First-principles data

Within DFT (r2SCAN), trigonal SrBe$_2$As$_2$ (P$\bar{3}$m1) (non-spin-polarized) is found to have a crystal density of 4.44 g/cm^3 and an E$_{coh}$ of 3.75 eV/atom.
orthorhombic La$_3$Ru$_2$Rh$_4$Ga$_9$ (Cmmm) was studied in DFT (r2SCAN), where its crystal density equals 8.57 g/cm^3, its E$_{coh}$ equals 4.69 eV/atom and its Fermi-level density of states equals 0.58 per eV per atom.
Ti3Co5Al3 (Imm2) was studied in DFT (PBE), where its crystal density equals 6.00 g/cm^3, its E$_{hull}$ (compound itself excluded from the hull) equals 34 meV per atom and its E$_{coh}$ equals 5.22 eV/atom.
Within r2SCAN+rVV10, tetragonal Li$_2$CrTi$_2$OF$_{14}$ (I4$_1$/a) is found to have a crystal density of 2.96 g/cm^3 and an E$_{coh}$ of 4.72 eV/atom.